SnGeSi₄O₁₂ (space group C2, No. 5) (+2% (001) biaxial strain, out-of-plane dimension fixed) was studied in HSE06@PBE, where its computed Eg equals 5.5 eV.